First-principles data

## V_O–Cl complex near the a-Al$_{2}$O$_{3}$/bixbyite In$_{2}$O$_{3}$(001) interface, 0.1 Å into the amorphous Al2O3 from interface 1
HSE06 hybrid DFT results
remark: one site in one model; shallow levels aren't counted
stable charge across the gap of bixbyite In2O3: 1 e